DFT results

Calculations on a two-dimensional crystal of 2H-WSSe (2-layer) with vdW-DF-cx (remark: doubtful) yield a CBM depth below vacuum of 3.45 eV.

With rev-vdW-DF2, we obtain for a two-dimensional crystal of ordered Hf0.75Ti0.25S2 (P2/m) (2-layer) a CBM depth below vacuum of 5.80 eV.

Calculations on a two-dimensional crystal of ZrSSe (P3m1) (4-layer) with optB88-vdW (remark: doubtful) yield a CBM depth below vacuum of 5.32 eV.

Calculations on Al_Pb in a sheet of PbO (doped with 25% aluminum) with r2SCAN meta-GGA (remark: doubtful) yield a CBM depth below vacuum of 1.84 eV.

With PW91, we obtain for a sheet of SnGeCr2Te6 (remark: doubtful) a CBM depth below vacuum of 4.62 eV.

With HSEsol, we obtain for the (10-10) face of WTeO6 (R-3) (4.4 Å slab) a CBM depth below vacuum of 7.51 eV.

With PBE+D4, we obtain for the (110) surface of zinc-blende AlAs (F-43m) (16.2 Å film) a CBM depth below vacuum of 4.35 eV. When AlAs (zincblende, F-43m) is measured, the electron affinity is 3.5 eV (298 K).

Calculations on the (010) face of MgSiP2 (Pna2_1) (12.1 Å slab) with HSE06@PBE yield a CBM depth below vacuum of 3.69 eV.

With HSE06@PBE, we obtain for the (100) face of ferroelectric orthorhombic ZrO2 (10.6 Å slab) a CBM depth below vacuum of 2.69 eV. As measured, ZrO2 (phase not stated) has an electron affinity of 2.5 eV.

Calculations on the (010) face of ordered Al0.5Ga0.5As (Cm) (17.9 Å slab) with rVV10 yield a CBM depth below vacuum of 3.98 eV.

Calculations on the (110) face of gallite (GaCuS2) (7.6 Å slab) with DFT (PBE) yield a CBM depth below vacuum of 4.09 eV.

With DFT (PBE), we obtain for the (100) face of In3As2Sb (I-4m2) (8.9 Å slab) a CBM depth below vacuum of 3.97 eV.

Calculations on the (11-20) surface of LiCl (P63mc) (5.9 Å film) with DFT (PBE) yield a CBM depth below vacuum of 1.65 eV.

With DFT (PBE), we obtain for a two-dimensional crystal of PtTe2 a CBM depth below vacuum of 4.00 eV.

With DFT (PBE), we obtain for the (11-20) surface of TiGeCSi (P3m1) (7.3 Å film) a CBM depth below vacuum of 4.05 eV.

Calculations on a film, in (0001) orientation, of Si3N4 (roughly 7 Å in thickness, outermost N sites occupied by As) with DFT (PBEsol) yield a CBM depth below vacuum of 4.18 eV.